a-(Li2O)0.2(GeO2)0.8 by r²SCAN+rVV10 (remark: a learned potential made the glass) → harmonic heat capacity (100 K) 0.238 J/(g K), harmonic heat capacity (150 K) 0.360 J/(g K), harmonic heat capacity (200 K) 0.457 J/(g K), harmonic heat capacity (250 K) 0.533 J/(g K), harmonic heat capacity (300 K) 0.592 J/(g K), harmonic heat capacity (400 K) 0.672 J/(g K)
a-Al0.62Si0.38OxNy (N/(N+O) = 0.43) by r²SCAN+rVV10 (remark: a learned potential made the glass) → harmonic heat capacity (500 K) 0.990 J/(g K), harmonic heat capacity (600 K) 1.05 J/(g K)
a-In2O3-SnO2-WO3 (36.6 mol% SnO2 and 22.5 mol% WO3, balance In2O3) by r²SCAN+rVV10 (remark: a learned potential made the glass) → harmonic heat capacity (100 K) 0.158 J/(g K), harmonic heat capacity (150 K) 0.228 J/(g K), harmonic heat capacity (200 K) 0.281 J/(g K), harmonic heat capacity (250 K) 0.321 J/(g K), harmonic heat capacity (300 K) 0.350 J/(g K), harmonic heat capacity (400 K) 0.388 J/(g K)
a-Al0.62Si0.3Ba0.08OxNy (N/(N+O) = 0.34) by r²SCAN+rVV10 (remark: a learned potential made the glass) → harmonic heat capacity (500 K) 0.847 J/(g K), harmonic heat capacity (600 K) 0.896 J/(g K)